Simulation summary

isolated Ir atom on unsupported graphene with a tetravacancy centred on one C site, its three neighbours also missing, at the site where it adsorbs by r2SCAN+rVV10 (remark: the spin state depends on the k-mesh) => Hirshfeld spin population of Ir, N↑ − N↓ 0.00 μ_B, net spin moment 0 μ_B
single Ir atom on free-standing ML 1T-HfS2 with a top-bottom S vacancy pair at the shortest possible separation, saddle-point geometry for through-sheet diffusion by r2SCAN+rVV10 (remark: the spin state depends on the k-mesh) => Hirshfeld spin population of Ir, N↑ − N↓ 0.01 μ_B, net spin moment 1 μ_B